Simulation summary

Task: estimate the binary-encounter-Bethe (BEB) theory on G0W0 levels//ωB97X-D3(BJ) result for gaseous TaCl4(Me-amd) (name: tetrachloro(N,N'-dimethylacetamidinato)tantalum) (remark: not checked against measurements).
Answer: peak total electron-impact ionization cross section 33.8 Å² and electron energy at the peak of the ionization cross section 71 eV

Task: estimate the binary-encounter-Bethe (BEB) theory on Hartree-Fock orbitals with an ωB97M-V threshold result for gaseous Mg(NH2)(OiPr) (name: amido(isopropoxo)magnesium) (remark: this method missed its lab check).
Answer: peak total electron-impact ionization cross section 14.9 Å²